DFT results

| formula | space group | system | method | remark | volume change [%] |
|---|---|---|---|---|---|
| magnesium telluride (MgTe) | P63mc | pressure: 3 GPa | DFT-PBE | - | -7.233 |
| BInNP | P3m1 | pressure: 8 GPa | DFT-PBEsol | - | -5.168 |
| intermetallic Co2Cu | I4/mcm | pressure: 12 GPa | DFT-PBE | - | -6.176 |
| cobalt nickel silicide (CoNiSi4) | P4/mmm | pressure: 6 GPa | DFT-PBEsol | - | -3.014 |
| AgLaOSe | I41md | pressure: 2 GPa | DFT-PBEsol | - | -2.523 |
| lead aluminum zirconium oxide (PbAl2ZrO6) | P4/mmm | pressure: 8 GPa | DFT-PBEsol | - | -3.491 |
| SiC | P3m1 | at 3 GPa | DFT-PBE | - | -1.358 |
| Bi2LiPZn4 | P4/mmm | pressure: 3 GPa | DFT-PBEsol | - | -7.574 |
| silver cobalt oxide (AgCoO2) | P4/mmm | pressure: 4 GPa | DFT-PBE | not the ground state | -3.496 |
| intermetallic W2AuAl5 | P4/mmm | pressure: 15 GPa | DFT-PBE | - | -7.816 |
| magnesium cobalt copper carbide (Mg2Co3Cu3C2) | P-4m2 | pressure: 5 GPa | DFT-r2SCAN | - | -2.633 |
| barium titanium vanadium oxide (BaTiV2O8) | I-4m2 | pressure: 6 GPa | DFT (LDA) | - | -4.155 |